DFT results

Crystal, Space group, Case, Functional, Density of states N(E) averaged over approximately EF ± 0.4 eV [states/eV per atom]
Y6PdIn2, P-62m, "Lu substituting for Y (14-fold site), 1 in 18", r2SCAN+SOC, 1.273
rhombohedral Ba₂AuSi, R3m, "neutral vacancy on the Au sublattice, 28-site supercell", r2SCAN, 0.647
rhombohedral ScNi₈Au₃, R3m, "neutral vacancy on the Au sublattice (next to 1 Au, 12 Ni and 3 Sc), 36-site supercell", HSE06, 0.621
hexagonal Ti₃Se₄, P6₃/m, -, HSE06, 0.346